HSEsol run on AgInTe4Zn2 (space group #82) finished: calculated smallest direct gap = 1.31 eV, density = 5.93 g/cm3, energy above the convex hull of competing phases = 7 meV per atom
HSE06 hybrid DFT run on BeO2Zn (space group #122) finished: calculated smallest direct gap = 4.60 eV